DFT results

| Compound | Symmetry | Theory | Density of states N(E) averaged over approximately E_F ± 0.4 eV [states/eV per atom] |
|---|---|---|---|
| ordered In0.5Ga0.5As0.5Sb0.5 | R3m | r2SCAN+rVV10 | 0.073 |